Within r²SCAN+SOC, ZrTaNb6 (No. 38) is found to have a density of electronic states g(E) within roughly 0.4 eV on either side of the Fermi level of 1.379 states/eV per atom.